{"compound": "the aqueous cleavage of the Si-N bond of Si(OSiH3)(NH2)2-NHSiH3 (a cluster model of silicon oxynitride) by HF with H3PO4", "system": "3 further explicit waters, etchant at 1 mol/L, its parts already together, associative path", "method": "ωB97M-V/SMD//B3LYP-D4", "remark": "this method missed its lab check", "electronic energy of the fourth transition state relative to the separated reactants (2 H transfers) [kJ/mol]": -148.6, "electronic energy of the fourth intermediate relative to the separated reactants (adduct) [kJ/mol]": -211.0, "electronic energy of the fifth transition state relative to the separated reactants (Si-N breaks) [kJ/mol]": -160.8, "electronic energy of the product complex relative to the separated reactants [kJ/mol]": -176.6}
{"compound": "H2F3⁻-mediated Si–N bond breaking in the Si(NH2)2(OH)-N(SiH3)2 cluster model of silicon nitride in water", "system": "with 3 extra explicit water molecules and 1 M etchant, via an associative route", "method": "ωB97M-V/SMD//B3LYP-D4", "remark": "this method missed its lab check", "electronic energy of the fourth transition state relative to the separated reactants (H transfer) [kJ/mol]": -109.5, "electronic energy of the fourth intermediate relative to the separated reactants (adduct) [kJ/mol]": -110.4, "electronic energy of the fifth transition state relative to the separated reactants (H transfer) [kJ/mol]": -95.8, "electronic energy of the fifth intermediate relative to the separated reactants (adduct) [kJ/mol]": -114.5, "electronic energy of the sixth transition state relative to the separated reactants (Si-N breaks) [kJ/mol]": -109.5, "electronic energy of the product complex relative to the separated reactants [kJ/mol]": -207.8}